Formula	Space group	System	Method	Result	observed
VNb2CN2	P-6m2, hexagonal	-	SevenNet-l3i5 (machine-learned potential)	mean atomic volume 10.8 Å3/atom	-
cubic SrF2	Fm-3m	at 5 GPa	PET-OMAD-S (machine-learned potential)	average lattice thermal conductivity at 300 K 14.09 W/m-K; Tr(κ_L)/3 at 300 K with zero isotopic mass variance 14.12 W/m-K	SrF2 (cubic, Fm-3m) at ambient pressure: thermal conductivity = 8.3 W/(m K) (single crystal, 300 K)